Relaxed structures from a DFT study of the reaction O-WCl4* + AlEt3 → O-WEtCl3* + AlEt2Cl (ligand swap with a co-reactant; following O-H* + WCl5 → O-WCl4* + HCl; the grafted W is bonded to one O and one OH of the surface) on α-cristobalite SiO2(101) with 4.9 single silanols per nm²

They can include metastable forms and reference structures, such as a clean host or a free molecule. Learned potentials proposed many of the starting structures, and made any amorphous part.

A slab (C2Cl3H20O64Si32W, net moment 1 μB), relaxed in r2SCAN+rVV10 with the first 40 atoms held:
122
Lattice="12.8567 0 0 -2.0524 12.6918 0 0 0 27.5" pbc="T T F"
H 7.08 2.814 6
H 3.353 5.987 6
H -0.375 9.16 6
H 8.755 12.333 6
H 1.73 0.184 6.474
H 10.859 3.357 6.474
H 7.132 6.53 6.474
H 3.405 9.703 6.474
O 5.86 1.102 7.332
O 2.133 4.275 7.332
O 11.262 7.448 7.332
O 7.535 10.621 7.332
Si 6.589 2.542 7.355
Si 2.862 5.715 7.355
Si -0.866 8.888 7.355
Si 8.264 12.061 7.355
Si 2.254 0.294 7.843
O 9.266 0.518 7.774
Si 11.383 3.467 7.843
O 5.539 3.691 7.774
Si 7.656 6.64 7.843
O 1.812 6.864 7.774
Si 3.929 9.813 7.843
O 10.942 10.037 7.774
O 0 2.816 7.898
O 9.129 5.989 7.898
O 5.402 9.162 7.898
O 1.675 12.335 7.898
Si 5.232 0.017 8.345
O 2.383 1.84 8.29
Si 1.505 3.19 8.345
O 11.512 5.013 8.29
Si 10.634 6.363 8.345
O 7.785 8.186 8.29
Si 6.907 9.536 8.345
O 4.058 11.358 8.29
O 7.806 2.577 8.414
O 4.078 5.75 8.414
O 0.351 8.923 8.414
O 9.48 12.096 8.414
Si 1.652 8.062 8.848
Si 9.106 1.718 8.859
O 10.407 2.675 8.864
Si 5.378 4.893 8.857
O 6.68 5.848 8.862
O 2.949 9.026 8.863
Si 10.782 11.238 8.854
O -0.775 12.196 8.863
O 5.215 0.661 9.829
O 1.493 3.856 9.808
O 10.637 7.008 9.823
O 6.954 10.189 9.813
O 1.479 7.452 10.332
O 8.922 1.149 10.362
O 5.189 4.344 10.366
O 10.62 10.657 10.356
Si 0.8 3.659 11.245
O 5.416 8.577 11.206
Si 6.232 9.976 11.231
Si 4.546 0.506 11.288
O 0.021 2.238 11.263
O 9.156 5.385 11.262
Si 9.945 6.8 11.261
O 1.625 11.825 11.308
O 5.229 11.211 11.497
O 3.588 1.758 11.622
O -0.216 4.875 11.558
O 8.939 8.027 11.569
Si 9.361 1.374 11.91
Si 5.639 4.6 11.905
Si 1.921 7.73 11.866
Si 11.037 10.914 11.902
O 2.022 9.327 12.1
O 10.838 0.795 12.197
O 7.097 3.977 12.188
O 5.774 6.174 12.24
O 3.391 7.158 12.185
O -0.356 10.312 12.246
O -1.702 12.487 12.22
O 9.451 2.945 12.265
O 5.718 0.452 12.399
Si 12.39 1.178 12.399
O 1.972 3.728 12.351
Si 8.65 4.338 12.404
O 11.096 6.841 12.399
Si 4.941 7.548 12.374
O 7.366 9.992 12.386
Si 1.204 10.678 12.357
Si -0.428 5.984 12.726
Si 8.697 9.136 12.73
Si 4.983 12.265 12.704
O 8.304 0.568 12.842
Si 3.287 2.882 12.76
O 0.842 6.981 12.804
O 9.958 10.146 12.831
O 4.563 3.87 12.867
O 5.223 8.268 13.809
O -0.189 1.819 13.866
O 8.908 5.013 13.863
O 1.614 11.24 13.854
H 0.741 1.858 14.14
O -0.768 5.263 14.144
O 8.349 8.402 14.141
H 5.082 10.521 14.12
O 4.653 11.387 14.052
O 2.827 2.217 14.162
H 9.814 4.956 14.197
H 6.119 8.168 14.163
H 8.764 7.553 14.327
H -0.257 4.491 14.406
H 3.458 1.705 14.703
Cl 2.078 8.722 15.318
H -0.775 10.505 15.338
H -0.534 12.254 15.43
W 2.389 11.016 15.519
Cl 4.825 0.638 15.814
C -0.568 11.334 16.016
H -1.405 11.415 16.715
C 0.735 11.107 16.796
Cl 4.066 10.615 16.998
H 0.679 10.171 17.358
H 0.906 11.931 17.494

A slab (C2Cl3H20O64Si32W, net moment 1 μB), relaxed in r2SCAN+rVV10 with the first 40 atoms held:
122
Lattice="12.8567 0 0 -2.0524 12.6918 0 0 0 27.5" pbc="T T F"
H 7.08 2.814 6
H 3.353 5.987 6
H -0.375 9.16 6
H 8.755 12.333 6
H 1.73 0.184 6.474
H 10.859 3.357 6.474
H 7.132 6.53 6.474
H 3.405 9.703 6.474
O 5.86 1.102 7.332
O 2.133 4.275 7.332
O 11.262 7.448 7.332
O 7.535 10.621 7.332
Si 6.589 2.542 7.355
Si 2.862 5.715 7.355
Si -0.866 8.888 7.355
Si 8.264 12.061 7.355
Si 2.254 0.295 7.843
O 9.267 0.518 7.773
Si 11.383 3.467 7.843
O 5.539 3.691 7.773
Si 7.656 6.64 7.843
O 1.812 6.864 7.773
Si 3.929 9.813 7.843
O 10.941 10.037 7.773
O 0 2.816 7.898
O 9.129 5.989 7.898
O 5.402 9.162 7.898
O 1.675 12.335 7.898
Si 5.232 0.017 8.345
O 2.383 1.84 8.29
Si 1.505 3.19 8.345
O 11.512 5.013 8.29
Si 10.634 6.363 8.345
O 7.785 8.186 8.29
Si 6.907 9.536 8.345
O 4.058 11.358 8.29
O 7.806 2.577 8.414
O 4.078 5.75 8.414
O 0.351 8.923 8.414
O 9.481 12.096 8.414
Si 9.106 1.721 8.846
Si 5.38 4.892 8.849
Si 10.771 11.238 8.846
O 10.409 2.674 8.862
O 6.68 5.85 8.862
Si 1.65 8.063 8.853
O 2.949 9.024 8.866
O -0.771 12.181 8.869
O 1.558 3.811 9.832
O 10.692 7.018 9.816
O 6.917 10.177 9.827
O 5.252 0.609 9.851
O 8.905 1.151 10.338
O 5.211 4.302 10.342
O 10.489 10.672 10.331
O 1.464 7.484 10.352
O 0.173 2.092 11.242
O 9.282 5.299 11.186
Si 4.652 0.394 11.333
Si 0.933 3.52 11.289
Si 10.043 6.724 11.257
O 5.494 8.522 11.268
Si 6.294 9.93 11.295
O 1.778 11.68 11.355
O -0.11 4.706 11.635
O 9.003 7.9 11.617
O 3.649 1.607 11.679
O 5.3 11.135 11.689
Si 9.459 1.345 11.846
Si 11.038 10.809 11.841
Si 5.743 4.53 11.856
Si 1.966 7.642 11.884
O -0.345 10.135 11.876
O 10.923 0.685 11.989
O 7.213 3.902 12.073
O 3.446 7.049 12.089
O 9.616 2.908 12.234
O 5.86 6.097 12.207
Si 12.452 1.054 12.349
Si 8.76 4.271 12.331
O 2.042 9.213 12.296
Si 1.147 10.54 12.285
O -1.636 12.349 12.297
O 5.813 0.378 12.45
O 2.094 3.552 12.413
O 11.209 6.726 12.379
Si 4.986 7.447 12.373
O 7.486 9.908 12.386
O 8.423 0.615 12.831
Si 3.449 2.76 12.805
O 4.711 3.771 12.839
Si -0.343 5.847 12.757
O 0.934 6.841 12.838
Si 8.778 9.021 12.765
O 10.066 10.003 12.846
Si 5.129 12.276 12.837
O -0.25 1.78 13.793
O 8.959 4.982 13.787
O 1.076 11.124 13.833
O 5.125 8.055 13.865
H 9.85 4.921 14.159
O -0.697 5.152 14.186
H 6.011 8.222 14.209
O 8.46 8.296 14.184
O 3.233 2.104 14.271
H 8.688 7.362 14.258
O 5.08 11.695 14.332
H -0.321 4.279 14.35
H 0.244 1.304 14.475
H 4.456 11.014 14.614
H 3.958 2.124 14.899
H 0.624 7.742 15.345
W 1.036 11.108 15.64
Cl 2.937 9.773 15.768
Cl -0.953 12.335 15.811
H -1.087 9.615 15.914
C 0.371 8.065 16.356
C -0.101 9.51 16.38
H -0.43 7.414 16.716
H 1.248 7.907 16.981
Cl 1.966 12.497 17.183
H -0.243 9.876 17.414
